Simulation summary

crystal, case, method, remark, "core-level C 1s binding energy (from the vacuum level of the adsorbate-free surface, calibrated to one measured line) [eV]"
clean m-HfO2(-111), "C atom (bonded to 2 F and 2 C; one of 4 alike) of intact adsorbed octafluorocyclobutane, coverage 0.76 × 10¹⁴ cm⁻²", PBEsol ΔSCF on r2SCAN+rVV10 geometries, "its lab check passed, but had no case like this", 296.59